{"compound": "Hg1 Te5", "space_group": "Pmna", "method": "PBEsol", "remark": "doubtful", "density of states within about 0.4 eV of the Fermi energy [states/eV per atom]": 0.480}
{"compound": "hcp lithium", "space_group": "P6_3/mmc", "method": "PBE+D3(BJ)", "density of states within about 0.4 eV of the Fermi energy [states/eV per atom]": 0.470}
{"compound": "O8 Ti1 V3", "space_group": "P2/m", "method": "revPBE", "density of states within about 0.4 eV of the Fermi energy [states/eV per atom]": 0.432, "spin polarisation in the vicinity of the Fermi level [%]": 93.54, "largest single-site spin moment (m_max) [Bohr magnetons]": 1.147}
{"compound": "InLiO", "space_group": "P4/mmm", "method": "revPBE+D3(BJ)", "density of states within about 0.4 eV of the Fermi energy [states/eV per atom]": 0.155}
{"compound": "C5 Ge2 Si6 Sn1", "space_group": "R3m", "method": "LDA", "density of states within about 0.4 eV of the Fermi energy [states/eV per atom]": 0.131}
{"compound": "As1 Pd3", "space_group": "I-4", "method": "PBE+SOC", "density of states within about 0.4 eV of the Fermi energy [states/eV per atom]": 0.442}
{"compound": "C1 N2 Ta3", "space_group": "Amm2", "method": "PBE", "density of states within about 0.4 eV of the Fermi energy [states/eV per atom]": 0.227}
{"compound": "Zr2WVO8", "space_group": "Cmmm", "method": "r2SCAN", "density of states within about 0.4 eV of the Fermi energy [states/eV per atom]": 0.292, "spin polarisation in the vicinity of the Fermi level [%]": 71.25, "largest single-site spin moment (m_max) [Bohr magnetons]": 1.942}
{"compound": "In3Au2CuSn6", "space_group": "P-3m1", "method": "PBE", "density of states within about 0.4 eV of the Fermi energy [states/eV per atom]": 0.403}
{"compound": "N6 Nb5 Zr1", "space_group": "R32", "system": "+4.5% biaxial strain parallel to (10-10)", "method": "LAK", "remark": "doubtful: the average over energy may be far from the value at the Fermi level itself, and can even change the other way", "density of states within about 0.4 eV of the Fermi energy [states/eV per atom]": 0.271}
{"compound": "Fe6 Si6 Ti1", "space_group": "P6/mmm", "method": "PW91", "density of states within about 0.4 eV of the Fermi energy [states/eV per atom]": 0.817, "spin polarisation in the vicinity of the Fermi level [%]": -35.78, "largest single-site spin moment (m_max) [Bohr magnetons]": 1.312}
{"compound": "I3 P3 Sc8", "space_group": "C2/m", "method": "vdW-DF2", "density of states within about 0.4 eV of the Fermi energy [states/eV per atom]": 0.848}